Simulation summary

compound & case & method & remark & C_Q(⁶⁷Zn) [MHz] \\
\hline
InGaZnO4 in the amorphous phase & Zn atom (bonded to 4 O; 2.35 Å from the defect) at interstitial H (charge -1; as a hydroxyl; nearest metals Zn at 2.3 Å, Zn at 2.5 Å, Zn at 2.6 Å, In at 2.7 Å and Ga at 3.3 Å) & LAK on r2SCAN geometries & such values missed their lab check; a learned potential made the glass; it may ionize in a larger cell; metals trap two of the electrons, and in HSE06 such forms are almost never as stable as charge +1 & -15.5 \\